elementary step SiH₃N(CH₃)₂* ⟶ N(CH₃)₂* + SiH₃* on NbSi₂(101̄2) (Si termination) precovered with 3.9 CH₃O/nm², slab cell with a surface area of 1.53 nm²; r²SCAN+rVV10//rev-vdW-DF2 (remark: the same calculation in rev-vdW-DF2 missed its lab check on clean surfaces' barriers; only an estimate, as no saddle converged; further bonds break past the saddle); energy of the transition state relative to the gas-phase reactant: -1.12 eV; energy of the transition state less that on the clean surface, both relative to the gas: 0.34 eV
gas-phase ligand exchange YCp3 + Al(CH3)3 → Y(CH3)Cp2 + Al(CH3)2Cp; ωB97X-D3(BJ); Y-C distance (new bond in the first product): 2.37 Å; Y-C Mayer bond order (new bond in the first product): 0.95; Hirshfeld charge on the Y in the first product: 0.62 e; Al-C distance (new bond in the second product): 2.26 Å; Al-C Mayer bond order (new bond in the second product): 1.88; Hirshfeld charge on the Al in the second product: 0.50 e
near-interface As dangling-bond trap with Al, Ga and In back bonds (one of each) for Al₂O₃ on As-terminated In₀.₅Ga₀.₅As(001), 1.1 Å into the In0.5Ga0.5As from interface 1, the upper As-terminated (001) face of In0.5Ga0.5As against Al2O3, total charge 0, reaction: among the atoms of As• + NH3, a step that breaks As-As and N-H and forms As-H and As-N; LC-ωPBE (remark: one path at one site in one model; a more direct path may be much lower; an end point may not be fully relaxed; not checked against measurements); energy of the transition state relative to the neutral dangling bond alone and NH3 in the gas: 0.63 eV
RhAl (Pm3̄m), bound P–vacancy pair, with the vacancy on the Al site,, 8 Rh and 6 Al around the P atom, energy to form the vacancy counted, P2 gas as the P source, removed Al placed in a pure Al reservoir; RPBE on rescaled r²SCAN geometries (remark: not checked against measurements); solution energy (without zero-point energy): 1.86 eV; solution energy (with zero-point energy from r2SCAN): 1.88 eV
aqueous Ti(OH)₃-OTi(OH)₃ + HF₂⁻ reaction (Ti–O cleavage, TiO₂ cluster model), etchant at 1 mol/L, no additional explicit waters, path with prior binding of the new group to the metal; ωB97M-V/SMD//B3LYP-D4 (remark: this method missed its lab check; the metal has fewer neighbors than in many solids, so may react far more easily than its film; the metal may hold too few waters; with so few waters the barrier may be far off; ωB97M-V's barriers on metals are below measured ones; forms with a further bridge, which can be much lower, were left out); Gibbs energy barrier at 25 °C (largest rise from the reactants or any minimum reached first): 44.4 kJ/mol; log10 of the Eyring rate per bond in s⁻¹ (25 °C, 1 mol/L of etchant): 5.0
the gas-phase abstraction Ga(C2H5)3 + Br → Ga(CH3CH)(C2H5)2 + HBr; ωB97M-V//ωB97X-D3(BJ); Eckart tunneling factor at the highest transition state (100 °C): 1; Eckart tunneling factor at the highest transition state (200 °C): 1; Eckart tunneling factor at the highest transition state (300 °C): 1; Eckart tunneling factor at the highest transition state (400 °C): 1
Ruddlesden-Popper Ba5Zr4O13, stress-free, space group Ccce, the ideal Ruddlesden-Popper cell's axes a ≤ b; PBEsol on r²SCAN+rVV10 geometries (remark: not checked against measurements; its symmetry isn't settled); mean Born effective charge of Ba along a: 2.67 e; mean Born effective charge of Ba along b: 2.67 e; mean Born effective charge of Ba along c: 2.86 e; mean Born effective charge of Zr along a: 6.04 e; mean Born effective charge of Zr along b: 6.04 e; mean Born effective charge of Zr along c: 5.79 e
anatase TiO₂ (I4₁/amd), Co atom occupying a Ti lattice site; DFT-r2SCAN; local moment on the Co atom (charge 0, in its PAW sphere): 0.80 μB; local moment on the Co atom (charge -2, in its PAW sphere): 2.62 μB
ceria (CeO2) (Fm-3m), Sc on Ce's site, net spin 1 μB at charge 0 and 0 μB at charge -1; HISS + one-dimensional multiphonon theory with HSE06 coupling (remark: the carrier changes its orbital on the way; such values missed their lab check badly, and real capture can be far faster); direct multiphonon capture cross-section at 300 K (electron capture at charge 0): 1.2e-20 cm²
Al₂O₃/4H-SiC(0001), O atom (bonded to 4 Al at 1.78 to 2.13 Å; 3.4 Å from the defect's centre; 5.1 Å into the amorphous Al2O3 from the interface at the C face (000-1) of 4H-SiC) at an O vacancy (charge +2; 5.3 Å into the amorphous Al2O3 from the interface at the C face (000-1) of 4H-SiC) in a stack; HSE06 ΔSCF (remark: atoms' shifts narrowly missed their lab check; one small model of the interface; includes a wider rearrangement of the stack); core-level O 1s binding-energy shift (relative to the same atom without the defect): 1.00 eV
3C-SiC (F-43m), Se on Si's site next to a vacancy of Si, in the lowest form on its migration path; DFT-PBEsol (remark: not checked against measurements); lowest principal value of the elastic dipole (positive if it expands the crystal) (charge +1, Fermi level at the valence band top): -25.7 eV; middle principal value of the elastic dipole (positive if it expands the crystal) (charge +1, Fermi level at the valence band top): -2.9 eV; highest principal value of the elastic dipole (positive if it expands the crystal) (charge +1, Fermi level at the valence band top): 4.0 eV
clean InAs(110), reaction GaCl(g) → GaCl* (adsorption of a growth species), 1.57 nm² cell; ωB97M-V//r²SCAN+rVV10 (remark: not checked against measurements); adsorption energy (negative if bound): -1.15 eV
Y+W co-substituted ZrO₂ with the tetragonal P42/nmc structure (cation-site fractions: 12.5% Y, 6.25% W), zero stress, one Zr₂₆Y₄W₂O₆₄ special quasirandom structure (SQS); HSE06 on r²SCAN+rVV10 geometries (remark: the same calculation in r2SCAN+rVV10 missed its lab check; the tetragonal cell is distorted, and is tetragonal only on average); energy relative to the polar Pca21 phase: -24.8 meV per formula unit
TiAl₃(101) (I4/mmm), tI8 D0₂₂, stepped surface, 17.4 Å slab, 5.06 Å × 7.40 Å cell, interaxial angle 73°, Ti atom whose height is 1.60 Å below the outermost atom; DFT-r2SCAN (remark: r2SCAN probably overstates the clean faces' magnetism); Bader charge: 0.89 e; shortest Ti-Al distance: 2.699 Å; atomic magnetic moment: 0.50 μB
an extra In atom in amorphous La2Si2O7, charge +1, Fermi level at mid-gap, mean over cells' lowest sites; DFT-r2SCAN (remark: not checked against measurements; a learned potential made the glass); solution energy (against bulk In): 0.47 eV; solution energy (against a free In atom): -1.92 eV
elementary step HCHO* → HCO* + H* on EtCp-covered Ru(0001) (1.9 EtCp nm⁻²), slab cell with a surface area of 1.59 nm²; RPBE//rev-vdW-DF2 (remark: the clean surface's cell may differ in width); energy of the transition state less that on the clean surface, both relative to the gas: 0.32 eV